HSE run on MgCd₄S₃Te₂ (R3m, rhombohedral), uniaxial [0001] strain of -1.5% finished: computed smallest direct gap = 1.115 eV, energy relative to the unstrained cell = 1.386 meV/atom, uniaxial stress, positive in tension = -0.930 GPa
OFR2 run on gallium niobate (GaNbO₄) (C2/m, monoclinic) finished: computed smallest direct gap = 3.884 eV
GLLB-SC run on NaGaCl₃Br (Cm, monoclinic), uniaxial ε_[010] = -3.6%, ε_⊥ = 0 finished: computed smallest direct gap = 6.584 eV
TM run on CdPb₂SnS₄ (cadmium lead tin sulfide) (C2/m, monoclinic), keeping the MgPb₂SnS₄ lattice finished: computed smallest direct gap = 0.546 eV
HSE run on BaTiV₂O₈ (barium titanium vanadium oxide) (P3̄m1, trigonal) finished: computed smallest direct gap = 3.732 eV
TASK run on ordered Ba₀.₅Sr₀.₅Cl₂ (P4/mmm, tetragonal), (110) in-plane biaxial strain of +2.4%, no out-of-plane cell relaxation finished: computed smallest direct gap = 7.487 eV
HSE06+D3 run on Sb₂Ga₂SSe₅ (Cm, monoclinic), uniaxial ε_[001] = +1.5%, ε_⊥ = 0 finished: computed smallest direct gap = 1.179 eV, energy relative to the unstrained cell = 0.977 meV/atom, uniaxial stress, positive in tension = 0.942 GPa
GW (G0W0@r²SCAN) run on cyclododecasulfur (sulfur) finished: computed smallest direct gap = 3.856 eV
HSE run on Sr₂AuP (strontium gold phosphide) (R3m, rhombohedral), keeping the Ba₂AuP lattice finished: computed smallest direct gap = 1.525 eV, hole mass (harmonic mean over directions) = 1.534 m_e, shear modulus (Hill average) = 6.33 GPa, Young's modulus (Hill average) = 16.52 GPa, elastic constant C11 = 39.33 GPa, elastic constant C12 = 10.58 GPa
GGA-PBEsol run on In5GaAlP7 (R3m), -1.2% biaxial strain in the (0001) plane finished: computed smallest direct gap = 0.667 eV
HSE run on Li₂SiWO₆ (R3, rhombohedral) finished: computed smallest direct gap = 4.685 eV, shear modulus (Hill average) = 48.47 GPa, Young's modulus (Hill average) = 126.2 GPa, elastic constant C11 = 305.9 GPa, elastic constant C12 = 133.0 GPa, elastic constant C13 = 18.83 GPa
HSE run on NaLi₂InF₆ (sodium lithium indium fluoride) (R3, rhombohedral) finished: computed smallest direct gap = 7.701 eV
HSE run on Y₂ScAlO₆ (yttrium scandium aluminum oxide) (C2/m, monoclinic) finished: computed smallest direct gap = 5.891 eV, hole mass (harmonic mean over directions) = 1.040 m_e
HSE run on ordered Cs₁.₅Rb₁.₅Bi (P3m1, trigonal) finished: computed smallest direct gap = 0.456 eV
rMGGAC run on RbBrCl₂ (R3̄m, rhombohedral), (0001) in-plane biaxial strain of +2%, no out-of-plane cell relaxation finished: computed smallest direct gap = 3.418 eV
HSE run on Li₂InBiCl₆ (lithium indium bismuth chloride) (R3̄, rhombohedral) finished: computed smallest direct gap = 3.795 eV